{"compound": "SnSiO4", "space_group": "C2", "method": "MACE-MPA-0 (machine-learned potential)", "volume per atom [Å³/atom]": 18.8}